LDA predicts that awaruite (Ni3Fe) has a density of electronic states g(E) within roughly 0.4 eV on either side of the Fermi level of 1.028 states/eV per atom, a spin polarization around the Fermi energy of -54.96 % and a max. atomic spin moment m_s of 2.754 Bohr magnetons. Measurements on Ni3Fe (Pm-3m) find an ordered moment of 2.97 μB (Cu3Au type, for Fe, ordered, neutron diffraction).

PBEsol predicts that a (010)-oriented Fe2P2O7 surface (C2/m, #12) (11.9 Å slab) has a max. atomic spin moment m_s of 3.471 Bohr magnetons.

r2SCAN predicts that nickel substituting for cobalt (11-fold site) in MnCo5Ge3 (P63/mcm, #193) (1 of 20 replaced) (remark: not the ground state; doubtful: the cells may differ in a second way, such as a distortion that only some of them made, so their differences needn't come from the stated change) has a substitution energy E_sub of -0.69 eV.

HSE06 predicts that a (001)-oriented CdS surface (P42/mnm, #136) (10.4 Å slab) has a computed E_gap of 2.51 eV. Experimentally, bulk CdS (wurtzite, zincblende) has a band gap of 2.42 eV (300 K, direct).

vdW-DF2 gives the (0001) surface of NbCo2Ni (R-3m) (12.3 Å film) an E_vac − E_F of 5.18 eV.

r2SCAN+rVV10 predicts that a (010)-oriented VNiGe surface (P21/m, #11) (12.1 Å slab) has an E_vac − E_F of 4.76 eV.

HSE06 predicts that the (001) surface of YWN3 (C2/c) (5.8 Å film) has a computed minimum direct band gap of 2.760 eV.

HSE06 gives a (100)-oriented WRh2Cu surface (I4/mmm, #139) (3.9 Å slab) a density of electronic states g(E) within roughly 0.2 eV on either side of the Fermi level of 0.768 states/eV per atom.

MACE-MPA-0 (machine-learned potential) predicts that Ni5AlAs (P4/mmm, #123) has a volume per atom of 12.3 Å3/atom.

r2SCAN gives a (001)-oriented Pt4In surface (Imma, #74) (6.9 Å slab) a mean NN distance of 2.662 Å, a slab thickness between the outermost nuclei of 5.209 Å and a closest atom–atom distance of 2.605 Å.

PBEsol predicts that a neutral Al vacancy (site 1 of 4) in Ti3Al7 (P-1) (30-atom cell, Al-rich) has a formation enthalpy of 1.86 eV.

BEEF-vdW gives TiFe2In (P4/mmm, #123) a computed E_gap of 0.00 eV.